Relaxed structures from a DFT study of N on P's site next to interstitial H in GaP (F-43m)

They can include metastable forms, forms that only their symmetry keeps from distorting, and reference structures, such as a clean host or a free molecule. Many lattices were held, and may come from another functional. Learned potentials proposed many of the starting structures, and made any amorphous part.

A supercell with the defect (108 Ga, 1 H, 1 N and 107 P atoms, charge -1), relaxed in r2SCAN:
217
Lattice="0 0 16.3558 0 16.3559 0 -16.3559 0 0" pbc="T T T"
Ga -10.87 0.038 0.008
Ga -13.634 2.731 0.004
Ga -0.026 5.442 0.01
Ga -13.633 8.173 0.002
Ga -2.757 8.165 0.008
Ga -10.895 10.891 0.002
Ga -5.458 10.897 0.005
Ga -0.003 10.902 0.004
Ga -13.615 13.637 0.002
Ga -8.177 13.633 0.006
Ga -2.731 13.633 0.001
Ga -8.06 2.912 0.188
Ga -5.487 5.13 0.322
P -15.003 1.368 1.364
P -9.499 1.412 1.368
P -4.129 1.359 1.351
P -12.265 4.089 1.363
N -6.962 4.086 1.366
H -4.504 4.092 1.362
P -1.406 4.089 1.362
P -15.003 6.81 1.361
P -9.498 6.765 1.358
P -4.125 6.822 1.374
P -12.249 9.518 1.365
P -6.824 9.533 1.361
P -1.371 9.533 1.362
P -14.983 12.268 1.363
P -9.544 12.267 1.363
P -4.093 12.267 1.363
P -12.249 15.016 1.361
P -6.825 15 1.365
P -1.373 15.002 1.364
Ga -5.495 3.042 2.41
Ga -8.06 5.264 2.54
Ga -13.634 0.005 2.723
Ga -8.158 0.04 2.743
Ga -2.759 0.015 2.717
Ga -10.901 2.721 2.731
Ga -0.026 2.737 2.715
Ga -13.634 5.448 2.721
Ga -2.764 5.47 2.742
Ga -10.87 8.139 2.718
Ga -5.452 8.181 2.732
Ga -0.002 8.179 2.728
Ga -13.615 10.896 2.724
Ga -8.177 10.9 2.72
Ga -2.731 10.901 2.725
Ga -10.896 13.642 2.725
Ga -5.459 13.636 2.721
Ga -0.004 13.633 2.722
P -6.768 1.48 3.971
P -9.499 4.083 4.04
P -6.819 6.736 4.01
P -12.272 1.362 4.09
P -1.381 1.368 4.083
P -15.003 4.088 4.084
P -4.128 4.101 4.092
P -12.262 6.808 4.082
P -1.359 6.819 4.093
P -14.987 9.543 4.088
P -9.535 9.528 4.081
P -4.093 9.545 4.097
P -12.258 12.269 4.086
P -6.818 12.267 4.087
P -1.367 12.269 4.088
P -14.996 14.995 4.087
P -9.531 15.007 4.083
P -4.101 15 4.087
Ga -10.9 0.002 5.45
Ga -0.01 0.008 5.444
Ga -5.476 0.071 5.381
Ga -13.634 2.729 5.447
Ga -8.158 2.709 5.411
Ga -2.759 2.734 5.437
Ga -10.87 5.444 5.414
Ga -8.167 8.124 5.398
Ga -13.624 8.175 5.449
Ga -10.895 10.898 5.447
Ga -13.628 13.631 5.449
Ga -8.175 13.64 5.447
Ga -2.736 13.637 5.448
Ga -5.454 5.458 5.455
Ga -0.002 5.455 5.452
Ga -2.725 8.179 5.452
Ga -5.456 10.904 5.453
Ga 0 10.905 5.45
P -14.996 1.365 6.813
P -9.531 1.369 6.801
P -4.101 1.364 6.807
P -12.249 4.091 6.792
P -6.825 4.087 6.807
P -1.373 4.088 6.805
P -14.987 6.813 6.817
P -9.535 6.807 6.802
P -4.093 6.823 6.819
P -12.261 9.54 6.814
P -6.822 9.514 6.788
P -1.362 9.544 6.818
P -14.991 12.268 6.814
P -9.534 12.268 6.811
P -4.094 12.269 6.816
P -12.264 14.993 6.814
P -6.807 15.025 6.782
P -1.367 14.995 6.812
Ga -13.628 0.003 8.177
Ga -8.175 0.005 8.167
Ga -2.736 0.004 8.171
Ga -10.896 2.727 8.166
Ga -5.459 2.731 8.172
Ga -0.004 2.73 8.175
Ga -13.615 5.45 8.171
Ga -8.177 5.446 8.175
Ga -2.731 5.451 8.175
Ga -10.894 8.173 8.173
Ga -5.456 8.178 8.178
Ga 0 8.176 8.179
Ga -13.628 10.903 8.177
Ga -8.174 10.893 8.167
Ga -2.73 10.906 8.179
Ga -10.899 13.63 8.178
Ga -5.459 13.644 8.164
Ga -0.001 13.632 8.176
P -12.258 1.366 9.538
P -6.818 1.365 9.541
P -1.367 1.364 9.538
P -14.983 4.089 9.54
P -9.544 4.089 9.541
P -4.093 4.089 9.54
P -12.257 6.812 9.544
P -6.818 6.812 9.541
P -1.367 6.814 9.543
P -14.991 9.54 9.542
P -9.534 9.536 9.543
P -4.094 9.542 9.543
P -12.263 12.267 9.541
P -6.815 12.266 9.541
P -1.363 12.267 9.541
P -14.991 14.994 9.54
P -9.534 14.997 9.54
P -4.094 14.992 9.538
Ga -10.895 0.005 10.909
Ga -5.456 -0.001 10.904
Ga 0 0.002 10.902
Ga -13.615 2.728 10.911
Ga -8.177 2.732 10.907
Ga -2.731 2.727 10.906
Ga -5.458 5.447 10.91
Ga -0.003 5.448 10.905
Ga -10.895 5.45 10.917
Ga -13.627 8.175 10.905
Ga -8.174 8.172 10.916
Ga -2.736 8.175 10.91
Ga -10.899 10.903 10.904
Ga -5.459 10.889 10.919
Ga 0 10.902 10.906
Ga -13.628 13.63 10.905
Ga -8.174 13.641 10.915
Ga -2.73 13.628 10.902
P -14.987 1.364 12.265
P -9.535 1.371 12.279
P -4.093 1.354 12.262
P -12.249 4.087 12.29
P -6.824 4.091 12.275
P -1.371 4.09 12.274
P -14.995 6.813 12.268
P -9.53 6.807 12.282
P -4.1 6.814 12.273
P -12.263 9.54 12.268
P -6.805 9.507 12.301
P -1.366 9.539 12.269
P -14.991 12.266 12.268
P -9.534 12.265 12.272
P -4.094 12.265 12.266
P -12.261 14.994 12.268
P -6.822 15.02 12.294
P -1.362 14.99 12.264
Ga -13.624 0.003 13.633
Ga -2.725 -0.001 13.629
Ga -5.453 2.719 13.627
Ga -0.002 2.723 13.629
Ga -13.633 5.45 13.635
Ga -2.757 5.444 13.642
Ga -10.899 8.175 13.633
Ga -0.01 8.17 13.637
Ga -13.627 10.902 13.633
Ga -8.174 10.892 13.636
Ga -2.736 10.898 13.633
Ga -10.894 13.635 13.635
Ga -5.456 13.63 13.629
Ga 0 13.629 13.632
Ga -8.168 0.054 13.683
Ga -10.87 2.734 13.668
Ga -8.156 5.468 13.673
Ga -5.474 8.104 13.703
P -12.263 1.37 15
P -1.359 1.359 14.988
P -15.003 4.09 14.998
P -9.498 4.093 15.042
P -4.125 4.077 14.985
P -12.271 6.816 14.992
P -1.381 6.811 14.997
P -14.995 9.539 14.994
P -9.53 9.525 15
P -4.1 9.534 14.994
P -12.257 12.264 14.996
P -6.818 12.266 14.996
P -1.367 12.265 14.994
P -14.987 14.991 14.994
P -9.535 15.005 15.001
P -4.093 14.989 14.985
P -6.819 1.441 15.071
P -6.762 6.693 15.114
Ga -2.764 2.709 16.338
Ga -8.156 8.135 16.339
Ga -5.454 16.353 16.35
Ga -0.003 0 16.353
Ga -10.9 5.456 16.351
